DFT results

With DFT (LDA), we obtain for ScGeSbSe₄ (R3m, rhombohedral) (remark: doubtful: the gap is so narrow that the bands may be crossed or inverted) a calculated bandgap energy of 0.10 eV.